## ZnF2(110), ligand transfer F* + SiHCl(CH3)2 → Cl* + SiHF(CH3)2, which hands Cl to a top Zn atom (originally bonded to 5 F), 1.65 nm² cell
transition-state theory on rev-vdW-DF2//r2SCAN+rVV10 results
remark: r2SCAN+rVV10 missed its lab check on barriers
log10 of the rate of passing over the activation barrier in s⁻¹ per available site, gas reactant at 1 Torr, 150 °C: 0.5
log10 of the rate of passing over the activation barrier in s⁻¹ per available site, gas reactant at 1 Torr, 250 °C: 0.5
log10 of the rate of passing over the activation barrier in s⁻¹ per available site, gas reactant at 1 Torr, 350 °C: 0.5
log10 of the surface reaction rate constant in s⁻¹ at 150 °C, from the adsorbed state: 2.1
log10 of the surface reaction rate constant in s⁻¹ at 250 °C, from the adsorbed state: 4.1
log10 of the surface reaction rate constant in s⁻¹ at 350 °C, from the adsorbed state: 5.5

## one Sb atom on a free-standing graphene membrane with a H-terminated nanopore made by removing one six-membered ring, with 6 rim atoms bearing one H each, at the saddle point for penetration through the sheet
r2SCAN+rVV10 results
out-of-plane distance from the centre plane of the sheet: 1.05 Å
q$_{Bader}$(Sb): 0.52 e
Hirshfeld spin population of Sb, N↑ − N↓: 0.58 μB
total magnetization: 1 μB
d$_{min}$(Sb–C): 2.20 Å
distortion energy of the sheet: 2.59 eV

## the reaction RhF6* + Si* → RhF5* + SiF* on Si-terminated MnP-type RhSi(011) (axes b < a < c)
harmonic transition-state theory on rev-vdW-DF2 results
remark: this method missed its lab check on barriers; the path may rise further; only an estimate, as no saddle converged
lg(k$_{rev}$/s⁻¹) at 300 °C, site-normalised, unit coverages: -8.4

## amorphous Ta$_{2}$N with one Ta atom replaced by Ir, mean of the per-site values
RPBE on r2SCAN geometries results
remark: not checked against measurements; a learned potential made the glass; some hops don't start from their lowest state; some hops differ from the host atom's; only 2 sites gave a value; sites were chosen for an easy hop of the host's atom
binding energy to a neighboring Ta vacancy (positive = attractive): 0.43 eV

## S substituting for Mo at the coincidence interface of tetragonal MoSi2(110) with bcc Ta(110), substituting for Mo 0.4 Å from the interface plane, one solute atom per 1.06 nm², matched at 3:7 surface cells, rotated by 24.7°, Ta strained by 1.4% and -3.1%
r²SCAN results
remark: not checked against measurements; an idealized interface, with no sites tried inside the Ta; the solute relaxes over 1 Å off that site
solute binding energy relative to a substitutional site in bulk MoSi$_{2}$, negative if bound: -2.84 eV

## Ce-doped tetragonal Hf$_{0.5}$Zr$_{0.5}$O$_{2}$ (P42/nmc) with 18.8% of the cation sites substituted, no applied stress, one SQS realization with cell contents Hf$_{13}$Zr$_{13}$Ce$_{6}$O$_{64}$
LDA results
remark: the same calculation in r2SCAN+rVV10 missed its lab check; the tetragonal cell is distorted, and is tetragonal only on average
ΔE vs. Pca2_1: -8.0 meV per formula unit

## the aqueous reaction CH3C(O)OOH + SiF3(SiH3) → CH3COOH + SiF3(OSiH3), undissociated molecules at 1 mol/L in pure water, no explicit solvent
ωB97M-V/SMD//B3LYP-D4 results
remark: checked against only a few measurements
reaction free energy at 25 °C: -537.2 kJ/mol
ΔE$_{elec}$ of reaction: -546.3 kJ/mol

## Zn at the Σ13 (31-40)[0001] symmetric tilt grain boundary in hcp Ru, most stable site, one solute atom per 0.83 nm²
r²SCAN results
solute-to-nearest-Ru distance for the Zn solute: 2.43 Å
Bader charge of the Zn solute: 0.24 e
Voronoi polyhedral volume of the Zn solute atom: 13.9 Å³

## the gas-phase reaction Y(NEt2)3 → YH(NEt2)2 + EtN=CHMe
r2SCAN-D4//PBE0-D3(BJ) results
remark: not checked against measurements
ΔrH(298 K): 186.8 kJ/mol

## gaseous CoF2Cl, name: chlorodifluorocobalt
ωB97M-V//ωB97X-D3(BJ) results
Co 3d AO contribution to the ionized MO (vertical ionization): 89 %
Co 4s AO contribution to the ionized MO (vertical ionization): 6 %
RMS radius of the orbital vacated by vertical ionization: 0.8 Å

## BH$_{3}$ adsorbed on H-terminated Si(111), with one H on each top Si atom, non-dissociative adsorption, θ = 0.87 nm⁻²
r2SCAN+rVV10 results
shortest adsorbate–surface B–Si distance: 2.22 Å
shortest adsorbate–surface B–H distance: 1.29 Å
maximum change in B–H bond length upon adsorption: 0.031 Å

## pair of neutral Ge and Nb atoms in vacuum, lowest state found, classical two-body scattering using the repulsive portion of V(R), COM collision energy
scalar-relativistic r2SCAN results
remark: not checked against measurements
momentum-transfer cross section at 100 eV: 4.36 Å²
momentum-transfer cross section at 300 eV: 2.70 Å²
momentum-transfer cross section at 1000 eV: 1.45 Å²
momentum-transfer cross section at 3000 eV: 0.783 Å²

## gas-phase silyl group transfer between ZnCl$_{2}$ and SiH$_{2}$Cl$_{2}$ producing Zn(SiHCl$_{2}$)Cl and HCl
ωB97M-V//ωB97X-D3(BJ) results
remark: not checked against measurements
enthalpy of activation at 298 K (singlet pathway, from separated reactants): 176.6 kJ/mol

## gas-phase dissociation InCl2(OMe) → InCl(OMe) + Cl
ωB97M-V//ωB97X-D3(BJ) results
remark: not checked against measurements
dissociation energy at 0 K: 3.73 eV

## the gas-phase reaction Ga(OSiMe3)3 → Ga(OSiMe3)2 + OSiMe3
a collision-limit estimate on r2SCAN-D4//PBE0-D3(BJ) results
remark: not checked against measurements
upper-limit estimate of log10(k$_{∞}$ / s⁻¹) at T = 200 °C: -25.7
upper-limit estimate of log10(k$_{∞}$ / s⁻¹) at T = 300 °C: -17.5
upper-limit estimate of log10(k$_{∞}$ / s⁻¹) at T = 400 °C: -11.7

## the reaction SiCH3* → CH3* + Si* on Si-terminated IrSi(011) (axes b < a < c)
harmonic transition-state theory on rev-vdW-DF2 results
remark: this method missed its lab check on barriers
200 °C forward rate constant, log10(k/s⁻¹): 0.1
300 °C forward rate constant, log10(k/s⁻¹): 2.2
400 °C forward rate constant, log10(k/s⁻¹): 3.8
lg(k$_{rev}$/s⁻¹) at 300 °C, site-normalised, unit coverages: 1.4